{"compound": "interstitial O atom just below the stepped (10-15) surface of ruthenium", "system": "5 O* per cell, areal density 4.9 nm⁻², weakest-binding one moved to its minimum-energy site in the first 2.15 Å under the surface, other O* staying adsorbed", "method": "r2SCAN+rVV10 on rescaled rev-vdW-DF2 geometries", "remark": "the same calculation in rev-vdW-DF2 missed its lab check on pure metals", "energy relative to adsorbed O [eV]": 2.14}